Simulation summary

optB88-vdW run on monoclinic Si2CO6 [#5] finished: volume = 10.2 Å³/atom